Calculated properties

r2SCAN predicts that a Ga atom (bonded to 4 O; 3.88 Å from the defect) at an O vacancy holding two H (charge 0; as two H on metals; the missing O was bonded to 3 In and 1 Ga; nearest metals Ga at 1.9 Å, In at 2.3 Å, In at 2.4 Å, In at 2.8 Å and In at 3.6 Å) in low-density non-crystalline InGaZnO4 (mass density 5.53 g/cm³) (remark: such values missed their lab check; a learned potential made the glass; includes a lasting rearrangement of the glass) has a quadrupole coupling C_Q of ⁷¹Ga of 21.0 MHz and a field-gradient asymmetry η of 0.75. HSE06 on r²SCAN geometries gives a Ga atom (bonded to 4 O; 3.63 Å from the defect) at an O vacancy (charge +2; the missing O was bonded to 2 In and 1 Ga; nearest metals Ga at 2.0 Å, In at 2.0 Å, In at 2.9 Å, In at 3.4 Å and Ga at 3.5 Å) in amorphous mixed oxide of indium, gallium and zinc in the atomic proportions 1:2:1 (remark: such values missed their lab check; a learned potential made the glass; includes a lasting rearrangement of the glass) a quadrupole coupling C_Q of ⁷¹Ga of 14.3 MHz. HSE06 on r²SCAN geometries gives a Ga atom (bonded to 4 O; 3.18 Å from the defect) at an O vacancy (charge 0; the missing O was bonded to 2 In and 1 Ga; nearest metals In at 1.6 Å, Ga at 1.9 Å, In at 2.0 Å, Ga at 3.2 Å and Ga at 3.2 Å) in amorphous mixed oxide of indium, gallium and zinc in the atomic proportions 1:3:2 (remark: such values missed their lab check; a learned potential made the glass; the sign means little, as η is near 1) a quadrupole coupling C_Q of ⁷¹Ga of 14.6 MHz. HSE06 on r²SCAN geometries predicts that a Ga atom (bonded to 5 O; 2.75 Å from the defect) at interstitial H (charge -1; as a hydroxyl; nearest metals Ga at 2.5 Å, Ga at 2.6 Å, Ga at 2.6 Å, Ga at 2.7 Å and Ga at 2.8 Å) in amorphous Ga-Zn oxide (Ga:Zn = 5:1) (remark: such values missed their lab check; a learned potential made the glass; metals trap two of the electrons, and in HSE06 such forms are almost never as stable as charge +1) has a quadrupole coupling C_Q of ⁷¹Ga of -9.8 MHz. r2SCAN predicts that a Ga atom (bonded to 5 O; to 4 O without the defect; 2.42 Å from the defect) at interstitial H (charge -1; as a hydroxyl; nearest metals Ga at 2.4 Å, Ga at 2.4 Å, Ga at 2.5 Å, Ga at 2.8 Å and Ga at 3.2 Å) in amorphous Ga2O3 (remark: such values missed their lab check; a learned potential made the glass; metals trap two of the electrons, and in HSE06 such forms are almost never as stable as charge +1; includes a lasting rearrangement of the glass) has a quadrupole coupling C_Q of ⁷¹Ga of 22.6 MHz and a field-gradient asymmetry η of 0.21. HSE06 on r²SCAN geometries gives a Ga atom (bonded to 5 O; to 4 O without the defect; 3.87 Å from the defect) at interstitial H (charge -1; as a hydroxyl; nearest metals In at 2.5 Å, In at 2.6 Å, In at 2.7 Å, Zn at 2.8 Å and In at 2.8 Å) in amorphous In-Ga-Zn oxide (In:Ga:Zn = 3:1:1) (remark: such values missed their lab check; a learned potential made the glass; metals trap two of the electrons, and in HSE06 such forms are almost never as stable as charge +1; includes a lasting rearrangement of the glass) a quadrupole coupling C_Q of ⁷¹Ga of -14.9 MHz. LAK on r²SCAN geometries gives a Ga atom (neighbours O at 1.84, 1.85 and 1.85 Å; H at 1.54 Å; nearest metal Zn at 2.90 Å; 1.54 Å from the defect) at an O vacancy holding one H (charge -1; as H on metal; the missing O was bonded to 1 In and 2 Ga; nearest metals Ga at 1.5 Å, In at 1.6 Å, Ga at 2.3 Å, Ga at 3.3 Å and Zn at 3.6 Å) in amorphous mixed oxide of indium, gallium and zinc in the atomic proportions 1:4:1 (remark: such values missed their lab check; a learned potential made the glass; metals trap two of the electrons, and in HSE06 such forms are almost never as stable as charge +1) a quadrupole coupling C_Q of ⁷¹Ga of 23.6 MHz and a field-gradient asymmetry η of 0.88. HSE06 on r²SCAN geometries gives a Ga atom (bonded to 4 O; 3.67 Å from the defect) at an O vacancy (charge +2; the missing O was bonded to 1 Ga and 2 Zn; nearest metals Ga at 1.8 Å, Zn at 2.6 Å, Zn at 3.0 Å, Zn at 3.3 Å and Zn at 3.5 Å) in amorphous In-Ga-Zn oxide (In:Ga:Zn = 1:3:6) (remark: such values missed their lab check; a learned potential made the glass; includes a lasting rearrangement of the glass) a quadrupole coupling C_Q of ⁷¹Ga of -11.6 MHz. LAK on r²SCAN geometries predicts that a Ga atom (bonded to 5 O at 1.92 to 2.04 Å) in amorphous ternary oxide containing indium and gallium in a mole ratio of 3 to 1 (defect-free, quenched sample 1) (remark: such values missed their lab check; a learned potential made the glass) has a quadrupole coupling C_Q of ⁷¹Ga of 16.0 MHz. r2SCAN predicts that a Ga atom (bonded to 5 O at 1.84 to 2.18 Å) in amorphous mixed oxide of indium, gallium and zinc in the atomic proportions 2:3:1 (defect-free, quenched sample 1) (remark: such values missed their lab check; a learned potential made the glass) has a quadrupole coupling C_Q of ⁷¹Ga of -17.0 MHz and a field-gradient asymmetry η of 0.05. r2SCAN predicts that a Ga atom (bonded to 4 O; to 6 O without the defect; 2.14 Å from the defect) at an O vacancy holding one H (charge +1; as H on metal; the missing O was bonded to 2 In, 1 Ga and 1 Zn; nearest metals In at 2.1 Å, Ga at 2.1 Å, In at 2.2 Å, Zn at 2.4 Å and Zn at 3.4 Å) in amorphous mixed oxide of indium, gallium and zinc in the atomic proportions 4:1:1 (remark: such values missed their lab check; a learned potential made the glass) has a quadrupole coupling C_Q of ⁷¹Ga of -25.4 MHz and a field-gradient asymmetry η of 0.45. HSE06 on r²SCAN geometries gives a Ga atom (bonded to 4 O; 3.58 Å from the defect) at interstitial H (charge +1; as a hydroxyl; nearest metals Ga at 2.4 Å, Zn at 2.5 Å, Zn at 2.6 Å, Ga at 2.8 Å and Zn at 3.1 Å) in amorphous ternary oxide containing gallium and zinc in a mole ratio of 1 to 2 (remark: such values missed their lab check; a learned potential made the glass) a quadrupole coupling C_Q of ⁷¹Ga of -11.1 MHz. LAK on r²SCAN geometries gives a Ga atom (bonded to 4 O and 1 H; to 4 O without the defect; 2.06 Å from the defect) at interstitial H (charge -1; as H on metal; nearest metals In at 1.9 Å, Ga at 2.0 Å, Ga at 2.1 Å, Ga at 2.8 Å and Zn at 3.4 Å) in amorphous mixed oxide of indium, gallium and zinc in the atomic proportions 4:2:3 (remark: such values missed their lab check; a learned potential made the glass; usually not the lowest form at this charge) a quadrupole coupling C_Q of ⁷¹Ga of 19.6 MHz.